Calculated properties

Co1 Mn1 Rh1 Ti1 (space group F4̄3m), (110) surface, 4.2 Å thin film by AM05 → average DOS within approximately ±0.2 eV of the Fermi level 0.874 states/eV per atom, degree of spin polarisation around EF 3.69 %, largest atomic spin magnetic moment 3.629 μB
C1 Cr2 Si2 Y2 (space group C2/m), (100) surface, 12.8 Å thin film by optPBE-vdW → average DOS within approximately ±0.2 eV of the Fermi level 0.712 states/eV per atom, degree of spin polarisation around EF 4.14 %, largest atomic spin magnetic moment 3.089 μB
La2 Sr1 (space group P3̄m1), (101̄0) surface, 9.8 Å thin film by r2SCAN+SOC (remark: doubtful) → average DOS within approximately ±0.2 eV of the Fermi level 1.438 states/eV per atom
Sc2Pd3Al (space group P-3m1), (10-10) surface, 3.9 Å film by DFT-HSE06 → average DOS within approximately ±0.2 eV of the Fermi level 0.545 states/eV per atom
RuIr3 (space group Pm-3m), (111) surface, 6.6 Å film by DFT-HSE06 → average DOS within approximately ±0.2 eV of the Fermi level 0.828 states/eV per atom
As1 La1 O1 Rh1 (space group P4/nmm) by DFT-r2SCAN → average DOS within approximately ±0.2 eV of the Fermi level 0.552 states/eV per atom
Cu2VS4 (space group P-42m), sheet, 1 layer by DFT (LDA) → average DOS within approximately ±0.2 eV of the Fermi level 0.922 states/eV per atom
BaSc2S3 (space group P-3m1), (11-20) surface, 7.6 Å film by DFT-HSE06 → average DOS within approximately ±0.2 eV of the Fermi level 0.449 states/eV per atom
Ca1 Cu2 P2 (space group P4/nmm) by BEEF-vdW → average DOS within approximately ±0.2 eV of the Fermi level 0.321 states/eV per atom
Ca3 Ga3 Ge1 Pd2 (space group P6̄2m) by DFT (LDA) (remark: doubtful) → average DOS within approximately ±0.2 eV of the Fermi level 0.370 states/eV per atom
TiVMoCo (space group P4mm), (110) surface, 8.5 Å film by DFT-PBEsol → average DOS within approximately ±0.2 eV of the Fermi level 1.146 states/eV per atom
Au2 In1 Ni1 (space group I4/mmm), (100) surface, 4.0 Å thin film by DFT-HSE06 → average DOS within approximately ±0.2 eV of the Fermi level 0.444 states/eV per atom
Bi2 Cu1 Ti4 (space group I4/mcm), (100) surface, 10.5 Å thin film by DFT-PBEsol → average DOS within approximately ±0.2 eV of the Fermi level 1.324 states/eV per atom
Hf2TaNbGe2 (space group Immm), (001) surface, 22.0 Å film by DFT-PBEsol → average DOS within approximately ±0.2 eV of the Fermi level 0.607 states/eV per atom
Al1 Mg1 Rh2 (space group P4/mmm), (110) surface, 6.4 Å thin film by SCAN+rVV10 (remark: doubtful) → average DOS within approximately ±0.2 eV of the Fermi level 0.594 states/eV per atom
In1 Mg1 Pt1 (space group F4̄3m), (110) surface, 8.9 Å thin film by DFT-HSE06 → average DOS within approximately ±0.2 eV of the Fermi level 0.360 states/eV per atom
B2 VRu (space group Pm-3m), (110) surface, 16.8 Å film by DFT-PBEsol → average DOS within approximately ±0.2 eV of the Fermi level 1.389 states/eV per atom
NiAl6 (space group R-3), (0001) surface, 11.2 Å film by DFT (LDA) (remark: doubtful) → average DOS within approximately ±0.2 eV of the Fermi level 0.385 states/eV per atom
Al1 Ti2 Zn1 (space group P4/mmm), (110) surface, 5.9 Å thin film by DFT-HSE06 → average DOS within approximately ±0.2 eV of the Fermi level 0.491 states/eV per atom
Nb1 Ni1 Ti1 (space group Ima2) by optB86b-vdW → average DOS within approximately ±0.2 eV of the Fermi level 1.082 states/eV per atom
S1 Sb4 Sc5 (space group I4/mmm), (110) surface, 5.7 Å thin film by DFT-HSE06 → average DOS within approximately ±0.2 eV of the Fermi level 0.335 states/eV per atom
Fe8Si (space group I4/mmm) by DFT-r2SCAN (remark: doubtful: it relaxed to a cell whose proportions differ from the given one's by over 8%) → average DOS within approximately ±0.2 eV of the Fermi level 0.612 states/eV per atom, degree of spin polarisation around EF -42.50 %, largest atomic spin magnetic moment 2.774 μB
Mo1 Nb1 S6 V1 (space group Cm) by r2SCAN+D3(BJ) → average DOS within approximately ±0.2 eV of the Fermi level 0.355 states/eV per atom
Al3 Ti4 (space group P6₃/m), (0001) surface, 4.5 Å thin film by SG4 → average DOS within approximately ±0.2 eV of the Fermi level 1.652 states/eV per atom